formula	space group	system	functional	isotropic ¹¹B hyperfine coupling constant [MHz]	¹¹B anisotropic hyperfine constant b (A∥ = a + 2b) [MHz]	atomic spin population (Voronoi partitioning) [electrons]
h-BN	P63/mmc	O on N's site next to O on N's site, at the measured lattice, charge -1, spin 1/2, about C1 symmetry, nucleus: B with 1 O at 1.41 Å, 1 N at 1.58 Å and 1 B at 1.63 Å, with the most spin	PBEsol on HSE06 geometries	19.3	17.9	0.254